Simulation summary

[HSE] NaLaGeSe4 [Ama2]: computed direct gap E_g^dir = 2.21 eV
[r²SCAN+rVV10] ordered BiBr1.5Cl1.5 [P312]: formation energy per atom = -1.00 eV per atom
[r²SCAN] calcium tantalum nitride CaTaN2 [Fd-3m]: ρ = 8.62 g/cm3, ΔE vs. competing phases = 35 meV atom⁻¹, atomisation energy per atom = 6.32 eV per atom, density of states at the Fermi energy = 0.22 per eV per atom
[r²SCAN] intermetallic CaGaSn [P6_3/mmc]: hyperbolic bandwidth = 0.00 eV, chroma C* = 1, color coordinate L* = 81, redness (a*) = 0.00, b* color value (+ yellow, − blue) = 0.00, minimum plasma frequency over polarization directions = 1.60 eV
[r²SCAN] sodium platinum hydride NaPtH2 [P4/mmm]: magnetic moment = 0.00 Bohr magnetons per atom
[r²SCAN] Rb4Nb3SbO12 [R-3m]: mean atomic volume = 13.1 Å³/atom
[r²SCAN] ε-Fe2N: rms group velocity of electrons at the Fermi energy = 2.47 10⁵ m/s, difference in squared plasma frequency (majority spin minus minority spin) = -1.7 eV²
[GGA-PBEsol] technetium cobalt aluminum silicide TcCoAlSi [F-43m]: formation energy per atom = -0.52 eV per atom